compound  symmetry  case  theory  result
Cu4TiS4  I-42m  -  r2SCAN+rVV10  shear elastic modulus 40 GPa; Young's modulus (Y) 104 GPa
ordered MoTe1.5Se0.5  P21/m  -  r2SCAN+rVV10  volume per atom 25 Å3/atom
Ag8ZnGa7O16  R-3m  -  r²SCAN  ΔHf -1.3 eV per atom
Cs3K2Sr2Ta2O8F3  C2/m  -  PBE0  calculated lowest direct bandgap 5.94 eV; calculated density 4.18 g/cm^3; formation energy with respect to competing phases 20 meV per atom
Ti2Mo3N6(10-12)  P63/mcm  -  r²SCAN  surface formation energy 1.7 J/m²
Hf5Ti2N8  Cmcm  interstitial He  r²SCAN  binding energy of a single interstitial He atom -2.85 eV; partial atomic volume of a single added He atom 4.0 Å3; total magnetic moment of the cell with one extra He atom relative to the pristine cell 0.00 Bohr magnetons
Na7EuBe8SiO4(AsO4)7  C2  -  r²SCAN  shear elastic modulus 40 GPa; Young's modulus (Y) 101 GPa
W2B  I4/mcm  (101) surface  r²SCAN  vacuum work function 4.4 eV